DFT results

1. Mo (100) contact to ML SnS2: r²SCAN+rVV10 (remark: the sheet didn't stay whole) Wad (unrelaxed) 7.92 J/m², interface distance d 1.31 Å, work function Φ of the contact 3.89 eV, vacuum-level shift ΔE_vac upon sheet adsorption 1.75 eV